Simulation summary

## Ag2CdCl6 (space group No. 14)
r2SCAN+rVV10 results
energy above the convex hull: 24 meV per atom
atomisation energy per atom: 2.56 eV/atom
volumetric mass density: 4.18 g/cm3

## ZrCuAl (space group No. 74)
DFT-r2SCAN results
elastic constant C44: 84.2 GPa
elastic constant C55: 76.9 GPa
elastic constant C66: 79.5 GPa

## Tb3Cu3Sb4 (space group No. 220)
r2SCAN shifted to the HSE06 gap results
direct optical absorption coefficient α at λ = 589 nm: 57 per μm
ideal solar cell efficiency for a 0.5 μm thick absorber with direct absorption only: 15.9 %

## Zr(O2)(SO4) (space group Pnma)
DFT-r2SCAN results
volumetric mass density: 3.28 g/cm3